optB88-vdW//r2SCAN+rVV10 gives the reaction [C4H9S]* + MoCl5 → Cl* + [C4H9S]MoCl4 at a full inhibitor layer of butanethiol (bound by BuSH → C4H9S* + ½ H2; 6.1 per nm²) on clean (110) surface of tungsten (1.48 nm² cell) (remark: not checked against measurements; other bonds change too) an adsorbed-product state energy with respect to the isolated reactants of 0.47 eV.

HSE06-D3(BJ)//r2SCAN+rVV10 gives the reaction [C6H6N]* + ZrCl4 → Cl* + [C6H6N]ZrCl3 at a full inhibitor layer of aniline (bound by aniline + OH* → C6H6N* + H2O; 4.2 per nm²), less one molecule per cell, on amorphous HfO₂ with 6.7 OH/nm² (1.19 nm² cell) (remark: not checked against measurements; from a constrained structure, not a true saddle; one patch of a glass that a learned potential made; the constraint may raise the top; the products lie above the transition state) a transition-state energy referenced to the reactants at infinite separation of -0.36 eV.

HSE06-D3(BJ)//r2SCAN+rVV10 predicts that the reaction O-[C4H12NSi]* + Mo(NMe2)4 → O-Mo(NMe2)3* + [C4H12NSi]NMe2 (Mo(NMe2)4 = tetrakis(dimethylamido)molybdenum) at a full inhibitor layer of bis(dimethylamino)dimethylsilane (bound by SiMe2(NMe2)2 + H* → SiC4H12N* + C2H7N; 2.1 per nm²), less one molecule per cell, on amorphous SiO₂ with 4.1 OH/nm² (1.45 nm² cell) (remark: not checked against measurements; an unconfirmed saddle; one patch of a glass that a learned potential made; the reference layer relaxed to a lower form; the slab has a lower form) has a transition-state energy referenced to the reactants at infinite separation of 1.44 eV and a transition-state energy relative to the adsorbed state of 2.28 eV.

RPBE//r2SCAN+rVV10 gives the reaction Mo(CO)6 → Mo(CO)5* + CO* (and then CO leaves to the gas) on Cu(100)(c(2×2))-Cl with Cl at θ = 0.5 in hollow sites of fourfold coordination (1.01 nm² cell) (remark: r2SCAN+rVV10 missed its lab check on barriers) a transition-state energy relative to the adsorbed state of 1.79 eV and a transition-state energy referenced to the reactants at infinite separation of 2.05 eV.

transition-state theory on ωB97M-V//r2SCAN+rVV10 gives the reaction O-H* + Ru(cymene)(chd) → O-Ru(chd)(cymene·H)* (Ru(cymene)(chd) = (1,3-cyclohexadiene)(p-cymene)ruthenium) on hydroxylated monoclinic ZrO₂(-111) with 4.5 bridging OH nm⁻² (1.33 nm² cell, gas at 10 Pa) (remark: r2SCAN+rVV10 missed its lab check on sticking probabilities; a lower path may exist; with estimated vibrations) a log10 of the rate constant from the adsorbed state in s⁻¹ at 250 °C of -5.4.

optB88-vdW//r2SCAN+rVV10 gives the reaction [C6H6N]* + Ru(EtCp)2 → EtCp* + [C6H6N]Ru(EtCp) (Ru(EtCp)2 = bis(ethylcyclopentadienyl)ruthenium) at a full inhibitor layer of aniline (bound by aniline + OH* → C6H6N* + H2O; 3.3 per nm²), less one molecule per cell, on hydroxylated hexagonal La2O3(0001), with 10.0 OH per nm² (1.20 nm² cell) (remark: not checked against measurements; the slab has a lower form; the surface has many forms, and lower ones may exist) a ΔE_rxn (separated reactants → separated products) of 2.60 eV.

transition-state theory on HSE06-D3(BJ)//r2SCAN+rVV10 predicts that the reaction O-H* + Hf(NEtMe)4 → O-Hf(NEtMe)3* + HNEtMe (Hf(NEtMe)4 = tetrakis(ethylmethylamido)hafnium) on silicon (100)-(2×1) surface in which every dimer carries one OH group and one hydrogen atom (OH always on the same side of the row) (1.18 nm² cell, gas at 10 Pa) (remark: r2SCAN+rVV10 missed its lab check on sticking probabilities; an upper limit; crowded by its periodic images; no saddle was found) has a common logarithm of the net per-site reaction rate in s⁻¹ at 150 °C, competition from other reactions ignored of 4.1, a common logarithm of the net per-site reaction rate in s⁻¹ at 250 °C, competition from other reactions ignored of 4.1, a common logarithm of the net per-site reaction rate in s⁻¹ at 350 °C, competition from other reactions ignored of 4.0 and a common logarithm of the net per-site reaction rate in s⁻¹ at 450 °C, competition from other reactions ignored of 4.0.

HSE06-D3(BJ)//r2SCAN+rVV10 predicts that the reaction O-[C3H9Si]* + Ru(EtCp)2 → O-Ru(EtCp)* + [C3H9Si]EtCp (Ru(EtCp)2 = bis(ethylcyclopentadienyl)ruthenium) at a full inhibitor layer of (dimethylamino)trimethylsilane (bound by SiMe3(NMe2) + H* → SiC3H9* + C2H7N; 2.5 per nm²), less one molecule per cell, on a-Si₂N₂O (NH₂: 1.7 nm⁻², OH: 3.4 nm⁻², NH: 3.4 nm⁻²) (1.18 nm² cell) (remark: not checked against measurements; its edge-sharing tetrahedra may be unusually reactive; one patch of a glass that a learned potential made; the slab has a lower form) has an adsorbed-product state energy with respect to the isolated reactants of 3.28 eV and a ΔE_rxn (separated reactants → separated products) of 3.60 eV.

transition-state theory on rev-vdW-DF2//r2SCAN+rVV10 predicts that the reaction RuO4 → RuO3* + O* at a full inhibitor layer of 2,2,6,6-tetramethyl-3,5-heptanedione (enol) (bound by Hthd → C11H19O2* + ½ H2; 1.7 per nm²), less one molecule per cell, on clean TiN(100) surface (1.78 nm² cell, gas at 10 Pa) (remark: not checked against measurements; from a constrained structure, not a true saddle; its electronic state is in doubt; other bonds change too; with estimated vibrations) has a common logarithm of the net per-site reaction rate in s⁻¹ at 150 °C, competition from other reactions ignored of 4.3, a common logarithm of the net per-site reaction rate in s⁻¹ at 250 °C, competition from other reactions ignored of 4.3 and a common logarithm of the net per-site reaction rate in s⁻¹ at 350 °C, competition from other reactions ignored of 4.2.

transition-state theory on r2SCAN+rVV10 predicts that MoCl5 adsorbed on a full inhibitor layer of pinacolborane (bound by HBpin → BC6H12O2* + ½ H2; 2.6 per nm²) on clean (110) surface of molybdenum (1.54 nm² cell) (remark: not checked against measurements; each molecule is taken to wait as the bound ion; the adsorbed precursor is ionized, so this holds only at about one per cell; with estimated vibrations) has a log10 of the first-order rate constant for molecular desorption in s⁻¹ at 250 °C of -3.9, a log10 of the first-order rate constant for molecular desorption in s⁻¹ at 400 °C of 0.7 and a log10 of the first-order rate constant for molecular desorption in s⁻¹ at 550 °C of 3.7.

rev-vdW-DF2//r2SCAN+rVV10 gives the reaction MoOCl4* + H2 → MoHOCl3* + HCl on amorphous MoO3 with 4.1 OH per nm² (a model of molybdenum's native oxide), carrying the product of O-H* + MoCl5 → O-MoCl4* + HCl (with that O pulled off the surface) (1.46 nm² cell) (remark: not checked against measurements; an approximate top, which may be no true saddle; one patch of a glass that a learned potential made; the precursor's own reaction is doubtful) a transition-state energy referenced to the reactants at infinite separation of 1.26 eV.

transition-state theory on rev-vdW-DF2//r2SCAN+rVV10 predicts that H2 adsorbed on amorphous Al₂O₃ at an OH density of 7.2 per nm² with adsorbed Ru(chd)(CO)₂*, formed by loss of CO from Ru(chd)(CO)₃ (1.11 nm² cell, gas at 10 Pa) (remark: not checked against measurements; one patch of a glass that a learned potential made; the slab has a lower form) has a log10 of the equilibrium fractional coverage of the molecular (non-dissociated) precursor state at 250 °C, ignoring its reactions of -8.0.

r2SCAN+rVV10 gives the reaction Si(OH)(OtBu)3 → C12H27O4Si* + H* (by O-H scission; Si(OH)(OtBu)3 = tris(tert-butoxy)(hydroxy)silane) at a full inhibitor layer of butanethiol (bound by BuSH → C4H9S* + ½ H2; 5.7 per nm²) on clean (0001) surface of ruthenium (1.57 nm² cell) (remark: not checked against measurements; a surface atom is drawn up, over an unknown barrier; from a constrained structure, not a true saddle) a transition-state energy referenced to the reactants at infinite separation of 6.88 eV, a transition-state energy relative to the adsorbed state of 7.63 eV and a ΔE_TS, inhibited minus uninhibited surface, each at its best site of 8.20 eV.

transition-state theory on optB88-vdW//r2SCAN+rVV10 predicts that the reaction O-[C3H9Si]* + Hf(NMe2)4 → O-Hf(NMe2)3* + [C3H9Si]NMe2 (Hf(NMe2)4 = tetrakis(dimethylamido)hafnium) at a full inhibitor layer of (dimethylamino)trimethylsilane (bound by SiMe3(NMe2) + H* → SiC3H9* + C2H7N; 2.8 per nm²) on wurtzite ZnO(0001) surface hydroxylated with 5.6 OH/nm² at bridging sites (1.44 nm² cell, gas at 10 Pa) (remark: not checked against measurements; a higher saddle may lie on the way; from a constrained structure, not a true saddle; the polar slab has an unscreened field; with estimated vibrations) has a log10 of the rate constant from the adsorbed state in s⁻¹ at 250 °C of -23.1.

transition-state theory on optB88-vdW//r2SCAN+rVV10 gives the reaction [C4H9O3P]H* + Ru(EtCp)2 → [C4H9O3P]Ru(EtCp)* + EtCpH (Ru(EtCp)2 = bis(ethylcyclopentadienyl)ruthenium) at a full inhibitor layer of butylphosphonic acid (bound by BuPO3H2 → PC4H10O3* + ½ H2; 5.4 per nm²) on clean (0001) surface of cobalt (1.47 nm² cell, gas at 10 Pa) (remark: not checked against measurements; from a constrained structure, not a true saddle; with estimated vibrations) a log10 of the rate constant from the adsorbed state in s⁻¹ at 250 °C of -61.4.

HSE06-D3(BJ)//r2SCAN+rVV10 gives (cyclopentadienyl)tris(dimethylamido)hafnium adsorbed on OH-terminated wz-CoO(0001), 5.7 bridge-bonded OH per nm², a model for cobalt's native oxide (1.40 nm² cell) (remark: not checked against measurements; includes a rearrangement of the surface) a molecular adsorption energy (negative if bound) of -1.70 eV.